DFT results

Formula  System  Method  Remark  E$_{elec}$(products) − E$_{elec}$(reactants) [eV]  Gibbs free energy change at 200 °C for gaseous reactants and products each at 1 bar [eV]  Gibbs free energy change at 300 °C for gaseous reactants and products each at 1 bar [eV]  Gibbs free energy change at 400 °C for gaseous reactants and products each at 1 bar [eV]
reaction Ni(PF3)4(g) + SiCl4(g) + 2 H2(g) → NiSi(s) + 4 PF3(g) + 4 HCl(g)  -  RPBE//rev-vdW-DF2  this method missed its lab check, putting depositions too far uphill  3.27  -0.03  -0.66  -1.28
overall reaction MoO$_{2}$I$_{2}$(g) + 3 HCOOH(g) → Mo(s) + 3 CO$_{2}$(g) + 2 H$_{2}$O(g) + 2 HI(g)  -  r2SCAN+rVV10//rev-vdW-DF2  this method missed its lab check, putting depositions too far uphill  0.62  -1.36  -1.72  -2.08
reaction 3/2 Zn(C2H5)2(g) + 1/2 [IrCl3]2(g) → Ir(s) + 3/2 ZnCl2(g) + 3/2 C2H4(g) + 3/2 C2H6(g)  -  r2SCAN+rVV10//rev-vdW-DF2  this method missed its lab check, putting depositions too far uphill  -4.31  -5.88  -6.19  -6.49
reaction Rh(acac)3(g) + 57/4 O2(g) → Rh(s) + 9 CO2(g) + 6 CO(g) + 21/2 H2O(g)  acac: acetylacetonate  optB88-vdW//rev-vdW-DF2  this method missed its lab check, putting depositions too far uphill  -51.47  -58.99  -60.51  -62.01
reaction 5/2 AlH3(N(CH3)3)(g) + 1/2 [RuF5]2(g) → Ru(s) + 5/2 AlHF2(g) + 5/2 N(CH3)3(g) + 5/2 H2(g)  -  r2SCAN+rVV10//rev-vdW-DF2  this method missed its lab check, putting depositions too far uphill  -8.31  -11.59  -12.22  -12.84
the reaction Sc(acac)3(g) + 6 Al(CH3CH(CH2)CH3)3(g) → Al3Sc(s) + 3 Al(CH3CH(CH2)CH3)2(acac)(g) + 6 CH3CH(CH3)CH3(g) + 6 CH3C(CH2)CH3(g)  acac: acetylacetonate  optB88-vdW//rev-vdW-DF2  this method missed its lab check, putting depositions too far uphill  -1.43  -7.18  -8.32  -9.43
reaction Co(EtCp)2(g) + 2 Al(CH3)2Cl(g) + 11/2 H2(g) → CoAl(s) + Al(CH3)Cl2(g) + 7 C2H4(g) + 2 CH3(g) + CH4(g)  -  r2SCAN+rVV10//rev-vdW-DF2  this method missed its lab check, putting depositions too far uphill  3.63  1.66  1.17  0.70
deposition reaction MoO$_{2}$Cl$_{2}$ + 2 Si$_{2}$Cl$_{6}$ + 5 H$_{2}$ → MoSi$_{2}$ + 2 SiCl$_{3}$OH + 8 HCl (solid MoSi$_{2}$, all other species gaseous)  -  RPBE//rev-vdW-DF2  this method missed its lab check, putting depositions too far uphill  1.71  0.34  0.02  -0.30